LAK on r2SCAN geometries predicts that an O atom (bonded to 2 In and 2 Ga at 1.99 to 2.16 Å) in amorphous InGaZnO4 (cooled at 270 K/ps) (defect-free, quenched sample 3) (remark: such values missed their lab check; a learned potential made the glass) has an oxygen-17 quadrupolar coupling C_Q of 3.02 MHz.